Calculated properties

| Compound | System | Functional | Remark | log10 of the rate in s⁻¹ at which a free site reacts over the barrier with the gas at 1 Torr, 25 °C | log10 of the rate in s⁻¹ at which a free site reacts over the barrier with the gas at 1 Torr, 250 °C | log10 of the rate in s⁻¹ at which a free site reacts over the barrier with the gas at 1 Torr, 600 °C | log10 of the first-order rate constant in s⁻¹ for reaction of the adsorbed reactant at 25 °C | log10 of the first-order rate constant in s⁻¹ for reaction of the adsorbed reactant at 250 °C |
|---|---|---|---|---|---|---|---|---|
| Si(100)(2×1)-Cl, one Cl atop each dimer atom | etch step (*Si)2SiCl2 + HCl(g) → (*Si)SiCl3 + *SiH (HCl breaking the Si-Si back bond; once the site has reacted with 1 HCl), in-plane supercell area: 1.18 nm2 | transition-state theory on ωB97M-V//r2SCAN+rVV10 with a CCSD(T) cluster correction | r2SCAN+rVV10 missed its lab check on barriers; includes the strain of a crowded layer | -27.4 | -14.6 | -7.6 | -21.8 | -8.0 |